Computed values

* monoclinic Ba2Rh2Sn2N (C2/m): DFT (r2SCAN) EFG V_zz (Sn) 11.0 ×10²¹ V/m², η_Q(Sn) 0.93, EFG V_zz (N) -1.03 ×10²¹ V/m², η_Q(N) 0.84, abs(C_Q) for N 0.510 MHz, highest N NQR frequency 0.490 MHz
* triclinic C14H11ClN2O (P-1): r2SCAN+rVV10 EFG V_zz (O) 16.7 ×10²¹ V/m², η_Q(O) 0.91, abs(C_Q) for O 10.3 MHz, highest O NQR frequency 2.77 MHz, EFG V_zz (Cl) 34.9 ×10²¹ V/m², η_Q(Cl) 0.13
* orthorhombic MnPd3Au2 (Cmmm): DFT (r2SCAN) EFG V_zz (Mn) -0.68 ×10²¹ V/m², η_Q(Mn) 0.41, abs(C_Q) for Mn 5.42 MHz, highest Mn NQR frequency 1.58 MHz
* monoclinic InSAt (P21/c): r2SCAN+rVV10 EFG V_zz (In) 7.52 ×10²¹ V/m², η_Q(In) 0.38, abs(C_Q) for In 140 MHz, highest In NQR frequency 23.1 MHz, EFG V_zz (S) -7.01 ×10²¹ V/m², η_Q(S) 0.60
* Ca2MgPt3Ga4 (P-4m2): DFT (r2SCAN) EFG V_zz (Ca) 2.02 ×10²¹ V/m², η_Q(Ca) 0.14, abs(C_Q) for Ca 2.00 MHz, highest Ca NQR frequency 0.427 MHz, EFG V_zz (Mg) 0.52 ×10²¹ V/m², η_Q(Mg) 0.00
* orthorhombic Ag5GaAl2 (Pbam): DFT (r2SCAN) EFG V_zz (Ga) 1.42 ×10²¹ V/m², η_Q(Ga) 0.26, abs(C_Q) for Ga 5.87 MHz, highest Ga NQR frequency 2.97 MHz, EFG V_zz (Al) -0.37 ×10²¹ V/m², η_Q(Al) 0.95
* YScS (Pmmn): DFT (r2SCAN) EFG V_zz (S) -0.78 ×10²¹ V/m², η_Q(S) 0.31, abs(C_Q) for S 1.31 MHz, highest S NQR frequency 0.664 MHz
* hexagonal CoRu3 (P-6m2): DFT (r2SCAN) EFG V_zz (Co) -2.36 ×10²¹ V/m², η_Q(Co) 0.00, abs(C_Q) for Co 23.9 MHz, highest Co NQR frequency 5.13 MHz
* monoclinic C10H16ClN (P21): r2SCAN+rVV10 EFG V_zz (N) 2.83 ×10²¹ V/m², η_Q(N) 0.87, abs(C_Q) for N 1.40 MHz, highest N NQR frequency 1.35 MHz, EFG V_zz (Cl) -2.43 ×10²¹ V/m², η_Q(Cl) 0.35
* Ti4IrPd (P4/mmm): DFT (r2SCAN) EFG V_zz (Pd) -6.09 ×10²¹ V/m², η_Q(Pd) 0.00, abs(C_Q) for Pd 97.2 MHz, highest Pd NQR frequency 29.2 MHz
* NiPS (P213): DFT (r2SCAN) EFG V_zz (S) 7.58 ×10²¹ V/m², η_Q(S) 0.00, abs(C_Q) for S 12.7 MHz, highest S NQR frequency 6.36 MHz
* monoclinic C6H8FeKN3O10 (P2/c): r2SCAN+U+rVV10 EFG V_zz (K) 1.15 ×10²¹ V/m², η_Q(K) 0.13, abs(C_Q) for K 1.67 MHz, highest K NQR frequency 0.838 MHz, EFG V_zz (Fe) 22.6 ×10²¹ V/m², η_Q(Fe) 0.11
* tetragonal Sc2Ir5AlSi2 (P4/mbm): DFT (r2SCAN) EFG V_zz (Sc) 2.32 ×10²¹ V/m², η_Q(Sc) 0.33, abs(C_Q) for Sc 12.3 MHz, highest Sc NQR frequency 2.61 MHz, EFG V_zz (Al) 0.25 ×10²¹ V/m², η_Q(Al) 0.00
* hexagonal NaBa4Ge3S10Cl (P63): r2SCAN+rVV10 EFG V_zz (Na) 0.85 ×10²¹ V/m², η_Q(Na) 0.00, abs(C_Q) for Na 2.13 MHz, highest Na NQR frequency 1.07 MHz, EFG V_zz (Ge) -7.78 ×10²¹ V/m², η_Q(Ge) 0.71
* orthorhombic BaSrCdAs2 (Cmc21): r2SCAN+rVV10 EFG V_zz (Ba) 7.51 ×10²¹ V/m², η_Q(Ba) 0.44, abs(C_Q) for Ba 42.9 MHz, highest Ba NQR frequency 22.1 MHz, EFG V_zz (Sr) 2.96 ×10²¹ V/m², η_Q(Sr) 0.21
* monoclinic K2MnCl4F2 (C2/m): r2SCAN+U EFG V_zz (F) 13.1 ×10²¹ V/m², η_Q(F) 0.02
* tetragonal Ta14Ni (P42/mnm): DFT (r2SCAN) EFG V_zz (Ni) -1.90 ×10²¹ V/m², η_Q(Ni) 0.91, abs(C_Q) for Ni 7.44 MHz, highest Ni NQR frequency 4.20 MHz
* orthorhombic Hf2Rh2Al (Immm): DFT (r2SCAN) EFG V_zz (Al) 4.42 ×10²¹ V/m², η_Q(Al) 0.74, abs(C_Q) for Al 15.7 MHz, highest Al NQR frequency 4.33 MHz
* rhombohedral CsLaCo2Br8 (R-3): r2SCAN+U+rVV10 EFG V_zz (Cs) 2.21 ×10²¹ V/m², η_Q(Cs) 0.00, abs(C_Q) for Cs 0.183 MHz, highest Cs NQR frequency 0.039 MHz, EFG V_zz (La) -1.47 ×10²¹ V/m², η_Q(La) 0.00
* monoclinic Mn2Co (C2/m): DFT (r2SCAN) EFG V_zz (Co) 0.87 ×10²¹ V/m², η_Q(Co) 0.25, abs(C_Q) for Co 8.85 MHz, highest Co NQR frequency 1.88 MHz
* monoclinic MgMnGe2O6 (P21/c): r2SCAN+U EFG V_zz (Mg) -2.38 ×10²¹ V/m², η_Q(Mg) 0.12, abs(C_Q) for Mg 11.4 MHz, highest Mg NQR frequency 3.42 MHz, EFG V_zz (Mn) 1.59 ×10²¹ V/m², η_Q(Mn) 0.73
* Mn3Pd4Zn (I4/mmm): DFT (r2SCAN) EFG V_zz (Pd) 4.82 ×10²¹ V/m², η_Q(Pd) 0.25, abs(C_Q) for Pd 76.9 MHz, highest Pd NQR frequency 22.8 MHz, EFG V_zz (Zn) -0.75 ×10²¹ V/m², η_Q(Zn) 0.00
* monoclinic CsRh5Se8 (C2/m): DFT (r2SCAN) EFG V_zz (Cs) 8.13 ×10²¹ V/m², η_Q(Cs) 0.93, abs(C_Q) for Cs 0.674 MHz, highest Cs NQR frequency 0.131 MHz
* trigonal RbFe(SO4)2 (P-3): r2SCAN+U EFG V_zz (Rb) 4.10 ×10²¹ V/m², η_Q(Rb) 0.00, abs(C_Q) for Rb 13.2 MHz, highest Rb NQR frequency 6.62 MHz, EFG V_zz (Fe) -0.34 ×10²¹ V/m², η_Q(Fe) 0.15
* tetragonal K2MnGeSe4 (I-42m): r2SCAN+rVV10 EFG V_zz (K) 2.50 ×10²¹ V/m², η_Q(K) 0.37, abs(C_Q) for K 3.64 MHz, highest K NQR frequency 1.86 MHz, EFG V_zz (Mn) -2.91 ×10²¹ V/m², η_Q(Mn) 0.00
* orthorhombic BaSr2In4 (Immm): DFT (r2SCAN) EFG V_zz (Ba) 3.69 ×10²¹ V/m², η_Q(Ba) 0.86, abs(C_Q) for Ba 21.1 MHz, highest Ba NQR frequency 11.8 MHz, EFG V_zz (Sr) 2.03 ×10²¹ V/m², η_Q(Sr) 0.58
* orthorhombic RaBiO2Br (Cmcm): r2SCAN+rVV10 EFG V_zz (O) 6.17 ×10²¹ V/m², η_Q(O) 0.76, abs(C_Q) for O 3.82 MHz, highest O NQR frequency 1.05 MHz, EFG V_zz (Br) -0.82 ×10²¹ V/m², η_Q(Br) 0.21
* monoclinic TaAlGe (C2/c): DFT (r2SCAN) EFG V_zz (Ta) -7.24 ×10²¹ V/m², η_Q(Ta) 0.30, abs(C_Q) for Ta 555 MHz, highest Ta NQR frequency 118 MHz, EFG V_zz (Al) -1.79 ×10²¹ V/m², η_Q(Al) 0.68
* NaYb(CO3)F2 (Pnma): DFT (r2SCAN) EFG V_zz (Na) -0.98 ×10²¹ V/m², η_Q(Na) 0.78, abs(C_Q) for Na 2.47 MHz, highest Na NQR frequency 1.36 MHz, EFG V_zz (C) 2.83 ×10²¹ V/m², η_Q(C) 0.11
* monoclinic Li5AuO4 (C2/m): DFT (r2SCAN) EFG V_zz (O) 13.2 ×10²¹ V/m², η_Q(O) 0.12, abs(C_Q) for O 8.19 MHz, highest O NQR frequency 2.45 MHz
* trigonal ThCu2P2 (P-3m1): DFT (r2SCAN) EFG V_zz (Th) 2.69 ×10²¹ V/m², η_Q(Th) 0.00, abs(C_Q) for Th 202 MHz, highest Th NQR frequency 60.6 MHz, EFG V_zz (Cu) 1.55 ×10²¹ V/m², η_Q(Cu) 0.00
* monoclinic Pd8PtSb2 (C2/m): DFT (r2SCAN) EFG V_zz (Sb) 9.22 ×10²¹ V/m², η_Q(Sb) 0.87, abs(C_Q) for Sb 121 MHz, highest Sb NQR frequency 32.7 MHz